DFT results

Experiment gives HfO2 (phase not stated) an electron affinity of 2.7 eV. DFT-PBEsol predicts that the (100) surface of rutile HfO2 [P42/mnm] (12.0 Å film) has an E_vac − E_CBM of 3.8 eV.

WC gives the (10-10) surface of wurtzite BP [P63mc] (8.3 Å film) an E_vac − E_CBM of 4.2 eV.

DFT-r2SCAN gives the (11-20) face of CuPt-ordered InGaAs2 [#160] (8.4 Å thin film) an E_vac − E_CBM of 4.0 eV.

DFT-HSE06 gives the (11-20) face of trigonal CdHgSTe [#156] (6.6 Å thin film) an E_vac − E_CBM of 3.9 eV.

DFT-r2SCAN gives the (11-20) face of trigonal In3PAs2 [#156] (4.2 Å thin film) an E_vac − E_CBM of 3.5 eV.

vdW-DF-cx predicts that a freestanding sheet of monoclinic YLuCl6 [#5] (1L nanosheet) has an E_vac − E_CBM of 3.2 eV.

PBE+D3(BJ) predicts that the (11-20) surface of Ga3SbAs2 [P3m1] (4.2 Å film) has an E_vac − E_CBM of 3.7 eV.

DFT (LDA) gives the (100) surface of Hg2ZnSeTe2 [Imm2] (8.8 Å film) an E_vac − E_CBM of 4.4 eV.

Experiment gives AlN (phase not stated) an electron affinity of 1.9 eV (clean surface, approximate). DFT-HSE06 gives the (110) face of rocksalt AlN (4.3 Å thin film) an E_vac − E_CBM of 4.3 eV.

Measurements on CaO (Fm-3m) find an electron affinity of 1 eV. PBE+D3(BJ) predicts that the (110) surface of rock-salt CaO [Fm-3m] (13.7 Å film) has an E_vac − E_CBM of 1.4 eV.

DFT-PBE gives the (11-20) face of trigonal GaAlAsSb [#156] (6.3 Å thin film) an E_vac − E_CBM of 4.5 eV.

HSE06@PBE gives the (11-20) face of ilmenite-type ZnGeO3 [#148] (7.5 Å thin film) an E_vac − E_CBM of 4.9 eV.

vdW-DF-cx gives the (010) face of monoclinic In3GaSb4 [#8] (6.9 Å thin film) an E_vac − E_CBM of 4.3 eV.

DFT-PBE predicts that a slab model of the (001) surface of MgO (ca. 8 Å thick) has an E_vac − E_CBM of 1.5 eV.

revPBE+D3(BJ) predicts that the (11-20) face of rhombohedral GaAlO3 [#148] (9.9 Å thin film) has an E_vac − E_CBM of 4.7 eV.

DFT-r2SCAN predicts that the (11-20) face of trigonal Al2PSb [#156] (6.1 Å thin film) has an E_vac − E_CBM of 4.5 eV.

DFT-HSE06 gives the (111) face of cubic Sr2FeH6 [#225] (17.2 Å thin film) (remark: doubtful) an E_vac − E_CBM of 1.0 eV.

DFT-PBE predicts that the (11-20) face of trigonal Na3Li3Sb2 [#156] (5.1 Å thin film) has an E_vac − E_CBM of 2.0 eV.

WC predicts that the (11-20) face of rhombohedral InAlPAs [#160] (6.1 Å thin film) has an E_vac − E_CBM of 4.8 eV.

DFT-PBE gives a freestanding sheet of SnSeS (remark: doubtful) an E_vac − E_CBM of 5.2 eV.

DFT-PBE predicts that the (11-20) face of Bi2Te3-type In2Te3 (8.6 Å thin film) has an E_vac − E_CBM of 4.8 eV.

DFT-PBE predicts that the (010) surface of NaLiH4N2 [Fdd2] (8.4 Å film) has an E_vac − E_CBM of 1.5 eV.

DFT-PBEsol gives the (001) face of orthorhombic GeSi3 [#63] (3.9 Å thick hydrogen-passivated film) an E_vac − E_CBM of 3.0 eV.

HSE03 gives a freestanding sheet of hexagonal PbBr2 [#186] (2-layer) an E_vac − E_CBM of 4.2 eV.